| formula | symmetry | case | functional | result |
|---|---|---|---|---|
| rutile RuO2(110) surface | - | - | r²SCAN | γ_surf 1.25 J/m^2 |
| BaPd3Ag2 | Cmmm | (100) surface | r²SCAN | vacuum work function 3.67 eV |
| A15 Zr3Sn(111) surface | - | - | r²SCAN | γ_surf 1.60 J/m^2 |
| Cu5Au4Al | P-1, no. 2 | - | r²SCAN | crystallographic density D_x 13.24 g/cc; ΔE vs. competing phases 10 meV per atom; cohesive energy of the solid 3.78 eV/atom; electronic DOS g(E_F) 0.29 per eV per atom |
| Mo2OsB2 | Pnnm, no. 58 | - | r²SCAN | formation energy per atom -0.37 eV/atom |
| ScTi4N5(105) surface | Immm, no. 71 | - | r²SCAN | vacuum work function 2.51 eV |
| ZnBeO2 | I-42d, no. 122 | - | diffusion Monte Carlo on cohesion (with LDA's fixed nodes) | atomisation energy per atom calculated with diffusion QMC 4.95 eV/atom |
| Ta3MnPt12 | Im-3m | (111) surface | r²SCAN | E_ads of CO (r2SCAN) -1.55 eV; ΔE_C* (r2SCAN) 3.32 eV; ΔE(C*) − ΔE(CO*) computed with r2SCAN 4.87 eV |